Calculated properties

With DFT (r2SCAN), we obtain for eta-Hf3N2 (R-3m) a modulus of elasticity in shear of 152 GPa and a Young modulus of 371 GPa.
With DFT (r2SCAN), we obtain for BaHgSe<sub>2</sub> (Pnma) a modulus of elasticity in shear of 14 GPa and a Young modulus of 37 GPa.
Calculations on Mg<sub>2</sub>Sc<sub>2</sub>O<sub>5</sub> (R-3m) with r2SCAN+rVV10 yield a modulus of elasticity in shear of 59 GPa and a Young modulus of 147 GPa.
With r2SCAN+rVV10, we obtain for BeZrTe (Cmcm) a modulus of elasticity in shear of 40 GPa and a Young modulus of 96 GPa.
Calculations on Tl2GeO3 (Cmc21) with DFT (r2SCAN) yield a modulus of elasticity in shear of 14 GPa and a Young modulus of 33 GPa.
With DFT (r2SCAN), we obtain for Pt<sub>2</sub>Hf<sub>8</sub>N<sub>7</sub> (R3m) a modulus of elasticity in shear of 112 GPa and a Young modulus of 292 GPa.
Calculations on In<sub>14</sub>Ge<sub>6</sub>SeS<sub>28</sub> (P-1) with DFT (r2SCAN) yield a modulus of elasticity in shear of 20 GPa and a Young modulus of 51 GPa.
With r2SCAN+rVV10, we obtain for LiMgGeS<sub>3</sub> (P-31m) a modulus of elasticity in shear of 34 GPa and a Young modulus of 84 GPa.
Calculations on PdAlO<sub>4</sub> (I4<sub>1</sub>md) with DFT (r2SCAN) yield a modulus of elasticity in shear of 104 GPa and a Young modulus of 270 GPa.
Calculations on Y<sub>2</sub>MgPdO<sub>6</sub> (P2<sub>1</sub>/c) with DFT (r2SCAN) yield a modulus of elasticity in shear of 84 GPa and a Young modulus of 217 GPa.
With DFT (r2SCAN), we obtain for Tl<sub>3</sub>Al<sub>5</sub>O<sub>12</sub> (Ia-3d) a modulus of elasticity in shear of 83 GPa and a Young modulus of 212 GPa.
Calculations on SrAu<sub>2</sub>SnS<sub>4</sub> (C222<sub>1</sub>) with DFT (r2SCAN) yield a modulus of elasticity in shear of 10 GPa and a Young modulus of 27 GPa.
With DFT (r2SCAN), we obtain for Sc<sub>3</sub>V<sub>13</sub>C<sub>14</sub> (R32) a modulus of elasticity in shear of 173 GPa and a Young modulus of 416 GPa.
With r2SCAN+rVV10, we obtain for hexagonal La3CuSnSe7 (P63) a modulus of elasticity in shear of 27 GPa and a Young modulus of 70 GPa.
Calculations on LaAlGe<sub>3</sub>O<sub>9</sub> (R-3) with DFT (r2SCAN) yield a modulus of elasticity in shear of 52 GPa and a Young modulus of 141 GPa.
With DFT (r2SCAN), we obtain for WMo<sub>2</sub>GaSi<sub>5</sub> (C2) a modulus of elasticity in shear of 164 GPa and a Young modulus of 392 GPa.
Calculations on IrPS (Pca2<sub>1</sub>) with r2SCAN+rVV10 yield a modulus of elasticity in shear of 139 GPa and a Young modulus of 341 GPa.
With DFT (r2SCAN), we obtain for La<sub>2</sub>LuGa<sub>4</sub>AlO<sub>12</sub> (Ibca) a modulus of elasticity in shear of 82 GPa and a Young modulus of 211 GPa.
Calculations on monoclinic GaTe (C2/m) with r2SCAN+D4 yield a modulus of elasticity in shear of 14 GPa and a Young modulus of 35 GPa.
Calculations on Nb5V7O30 (Pm) with r2SCAN+rVV10 yield a modulus of elasticity in shear of 50 GPa and a Young modulus of 134 GPa.
Calculations on (VO)<sub>2</sub>(SeO<sub>3</sub>)<sub>3</sub> (P2<sub>1</sub>/c) with DFT (r2SCAN) yield a modulus of elasticity in shear of 27 GPa and a Young modulus of 65 GPa.
With DFT (r2SCAN), we obtain for Ir<sub>2</sub>Ga (P2/m) a modulus of elasticity in shear of 118 GPa and a Young modulus of 309 GPa.
Calculations on TiMoN<sub>2</sub> (P6<sub>3</sub>/mmc) with DFT (r2SCAN) yield a modulus of elasticity in shear of 138 GPa and a Young modulus of 363 GPa.
Calculations on Ca<sub>3</sub>Ir<sub>3</sub>In (Cmcm) with DFT (r2SCAN) yield a modulus of elasticity in shear of 34 GPa and a Young modulus of 90 GPa.